Calculated properties

crystal, case, method, remark, result
a free-standing (010) film of 6 cation layers cut from polar orthorhombic (Pca21) HfO2, "polar axis c, with 1 H2O taken up on each face per 26 Å² cell", r2SCAN+rVV10, not checked against measurements; sensitive to the arrangement of H, "magnitude of the vacuum-level offset between the two faces 0.01 eV; change in ionization potential relative to the bare film (from the bulk VBM, averaged over both surfaces) -0.88 eV"
a free-standing (-101) film of 8 cation layers cut from monoclinic (P21/c) ZrO2, with 3 × (O replaced by NH) on each face per 35 Å² cell, r2SCAN on r2SCAN+rVV10 geometries, not checked against measurements; sensitive to the arrangement of H, magnitude of the vacuum-level offset between the two faces 0.00 eV